Computed values

elementary step Si$_2$H$_6$* → SiH$_3$SiH$_2$* + H* on the Ni/Si-terminated NiSi(111) surface precovered by 1.3 iPr-amd nm⁻², 1.54 nm² cell, iPr-amd: N,N'-diisopropylacetamidinate by rev-vdW-DF2 (remark: this method missed its lab check on clean surfaces' barriers; the layer rearranges into a higher form than its reference, and a lower one may exist; the barrier may be far too high, as the top wasn't joined to the reactant; any barrier to entering the layer is left out; no saddle, as the path falls straight to the products) => peak energy of the proposed reaction pathway with respect to the gaseous reactant -0.17 eV
reactant-side complex in the gas-phase protolytic ligand exchange HfCl$_4$ + (CH$_3$)$_3$CNH$_2$ → Hf((CH$_3$)$_3$CNH)Cl$_3$ + HCl, in the singlet electronic state by ωB97M-V//ωB97X-D3(BJ) (remark: not checked against measurements) => relative enthalpy at 298 K (vs. separated reactants) -101.7 kJ mol⁻¹
reaction Ru(PhEt)(chd)* + O* → Ru(PhEt)* + cyclo[CH(O)CH2CH2CHCHCH]* on Ru(10-11), PhEt: ethylbenzene, chd: 1,3-cyclohexadiene by harmonic transition-state theory on rev-vdW-DF2 (remark: this method missed its lab check on barriers; an adsorbed state has a lower form, perhaps behind a barrier; a lower path, on which other bonds change too, may exist; the path's real top is probably higher; only an estimate, as no saddle converged) => base-10 logarithm of the per-site forward rate constant in s⁻¹ at 200 °C and unit coverages -35.2, base-10 logarithm of the per-site forward rate constant in s⁻¹ at 300 °C and unit coverages -26.7, base-10 logarithm of the per-site forward rate constant in s⁻¹ at 400 °C and unit coverages -20.7
beta-Si$_3$N$_4$ (0001) surface, 6.0 NH$_2$/nm² + 6.0 NH/nm², reaction N-H* + SiHCl3 → N-SiHCl2* + HCl (first ligand exchange), cell cross-section 1.50 nm² parallel to the surface by transition-state theory on ωB97M-V//r2SCAN+rVV10 with a CCSD(T) cluster correction (remark: r2SCAN+rVV10 missed its lab check on barriers; a lower path may exist) => lg(r/s⁻¹) per free surface site, gas → TS, 1 Torr, 100 °C 2.0, lg(r/s⁻¹) per free surface site, gas → TS, 1 Torr, 200 °C 1.6, lg(r/s⁻¹) per free surface site, gas → TS, 1 Torr, 300 °C 1.5, lg(r/s⁻¹) per free surface site, gas → TS, 1 Torr, 400 °C 1.4, log₁₀ of the first-order rate constant for reaction from the adsorbed state, in s⁻¹, at 100 °C 5.1, log₁₀ of the first-order rate constant for reaction from the adsorbed state, in s⁻¹, at 200 °C 6.5
Ba-W co-doped m-Hf$_{0.5}$Zr$_{0.5}$O$_2$ (P21/c), 6.25 cat% Ba and 6.25 cat% W, stress-free, Hf$_{14}$Zr$_{14}$Ba$_2$W$_2$O$_{64}$ SQS supercell, one configuration by r2SCAN+rVV10 (remark: not checked against measurements) => pseudocubic short-axis length 5.160 angstrom, median of the three pseudocubic lattice parameters 5.201 angstrom, longest cell edge in the pseudocubic setting 5.428 angstrom
non-crystalline Ga-Zn oxide of metal composition Ga:Zn = 2:1, Ga atom (bonded to 4 O; 3.12 Å from the defect) at interstitial H (charge -1; as a hydroxyl; nearest metals Ga at 2.4 Å, Ga at 2.6 Å, Ga at 2.9 Å, Zn at 3.0 Å and Ga at 3.1 Å) by r2SCAN meta-GGA (remark: such values missed their lab check; a learned potential made the glass; metals trap two of the electrons; the sign means little, as η is near 1) => ⁷¹Ga QCC (C_Q) 15.7 MHz, asymmetry parameter η of the electric field gradient tensor 0.91
c-silicon, substitutional Sb atom complexed with a substitutional Te atom, net magnetization 1 μB (q = +2), 0 μB (q = +1) by HSE06 + one-dimensional multiphonon theory (remark: it has rearranged away from the named sites; the pair isn't bound at some charges; one vibration describes it poorly; such values missed their lab check badly, and real capture can be far faster) => σ$_p$ (direct multiphonon, 300 K, q = +1) 5.6e-17 cm², σ$_p$ (direct multiphonon, 150 K, q = +1) 1.2e-18 cm², σ$_p$ (direct multiphonon, 450 K, q = +1) 2e-16 cm², nonradiative hole capture coefficient at 300 K, direct multiphonon emission, for a centre initially in charge state +1 8.7e-10 cm³/s, local Arrhenius activation energy of the cross-section for capturing a hole at charge +1, near 300 K 0.10 eV
wurtzite gallium(III) nitride in P6$_3$mc, No. 186, B-for-Ga substitution complexed with Li in an interstitial position, Cs geometry, charge q = +1 by HSE06 at r2SCAN's lattice => length of the shortest Li–N bond at the defect center 1.863 angstrom, length of the shortest B–N bond at the defect center 1.586 angstrom